Calculated properties

La8As3TeSe4 [R-3m] was studied in r2SCAN+rVV10, where its ρλ along the worst axis equals 25.8 ×10⁻¹⁶ Ω m².
V2Rh3Pt3 [Pm] was studied in r2SCAN, where its ρλ along the worst axis equals 12.7 ×10⁻¹⁶ Ω m² and its degree of spin polarization of the current equals 26 %.
Within r2SCAN, ZrZn2Ge2 [Cmcm] is found to have a ρλ along the worst axis of 34.3 ×10⁻¹⁶ Ω m².
YNiGa3 [I-4m2] was studied in r2SCAN, where its ρλ along the worst axis equals 14.0 ×10⁻¹⁶ Ω m².
Ba3Ag2As4 [C2/m] was studied in r2SCAN+rVV10, where its ρλ along the worst axis equals 719 ×10⁻¹⁶ Ω m².
Within r2SCAN, Ti4Ni15Sb [P4/mmm] is found to have a ρλ along the worst axis of 365 ×10⁻¹⁶ Ω m².
SrCu2Zn [R3m] was studied in r2SCAN, where its ρλ along the worst axis equals 26.2 ×10⁻¹⁶ Ω m².
LaNi2Ge [R-3m] was studied in r2SCAN, where its ρλ along the worst axis equals 28.8 ×10⁻¹⁶ Ω m².
Within r2SCAN, Y2TiRh4As3 [P-4m2] is found to have a ρλ along the worst axis of 28.5 ×10⁻¹⁶ Ω m².
CoCr4Te8 [P-3m1] was studied in r2SCAN, where its ρλ along the worst axis equals 56.2 ×10⁻¹⁶ Ω m² and its degree of spin polarization of the current equals 19 %.
Sr2Mg17 [P6_3/mmc] was studied in r2SCAN, where its ρλ along the worst axis equals 23.4 ×10⁻¹⁶ Ω m².
Sr5Pd2Ag [I4/mcm] was studied in r2SCAN, where its ρλ along the worst axis equals 33.8 ×10⁻¹⁶ Ω m².